CuPS in Pnma, orthorhombic
functional: hybrid DFT (HSE06)
remark: doubtful
computed E_g (direct): 0.721 eV

Si6GeC5 in P31m, trigonal
functional: DFT (r2SCAN)
maximum zone-centre vibrational frequency of the computational cell: 811.8 cm⁻¹
energy relative to the composition-weighted average of SiC and SiGe in their P63mc forms: 228.0 meV per atom

AlGa2AsSb2 in P3m1, trigonal, uniaxially strained by +0.75% along [0001]
functional: PET-OMat-S (machine-learned potential)
strain energy E_s: 0.464 meV per atom
uniaxial tensile stress (negative in compression): 0.714 GPa

ZnNiTi4 in P4/mmm, tetragonal
functional: SevenNet-l3i5 (machine-learned potential)
volume: 15 Å³/atom

Sr2Bi2O7 in Imma, -0.5% biaxial strain in the (010) plane
functional: r2SCAN+D4
strain energy E_s: 0.472 meV per atom
average in-plane stress (σ_xx + σ_yy)/2 (tensile > 0): -1.012 GPa

4H-germanium, -2.4% strain along the [11-20] axis, no transverse cell relaxation
functional: GW (G₀W₀@HSE06)
computed energy gap: 0.8 eV

T′-lanthanum cuprate in I4/mmm, tetragonal, ε_biax = +2% in the (110) plane
functional: DFT (r2SCAN)
computed energy gap: 0.0 eV

TiPt5P in P4/mmm
functional: DFT-PBEsol
bulk modulus B_0: 249 GPa

Li2Cs2SeTe in P4mm, tetragonal
functional: PBEsol+D3(BJ)
computed E_g (direct): 2.269 eV

In2GaNaCl6 in R-3, rhombohedral
functional: r2SCAN+SOC
remark: doubtful
m_h* (harmonic average over directions): 1.297 mₑ

SnCd4SiO8 in I-4, tetragonal
functional: DFT (r2SCAN)
remark: without LO-TO splitting
maximum zone-center phonon frequency (no LO-TO splitting): 880 cm⁻¹

Ru2NbTa in Imma, orthorhombic
functional: DFT (LDA)
remark: doubtful: it includes the strain energy of another functional's geometry
energy relative to the composition-weighted average of TaRu and NbRu in their Cmmm forms: 0.058 meV per atom